The reaction ZrI3* + F* + SiI4(g) → ZrI4* + SiFI3(g) at a top Zr atom (originally bonded to 6 F) on ZrF₄ (β polymorph), (1̄11) surface (1.80 nm² cell) was studied in ωB97M-V//r2SCAN+rVV10 (remark: not checked against measurements), where its ligand uptake energy (negative = exothermic) equals 0.64 eV.
The Pd_Hf defect in monoclinic hafnium oxide (P2₁/c) (charge +2, spin 1, about C1 symmetry, nucleus: O with 3 Hf at 2.03 to 2.19 Å, 2.7 Å from the atom with the most spin) was studied in DD-PBE0 on HSE06 geometries, where its ¹⁷O A_iso equals -6.00 MHz, its ¹⁷O anisotropic hfi parameter (A∥ − a)/2 equals -5.89 MHz, its ¹⁷O nuclear quadrupole coupling e²Qq/h equals -1.60 MHz and its site spin magnetisation (Voronoi-cell integration) equals 0.071 electrons.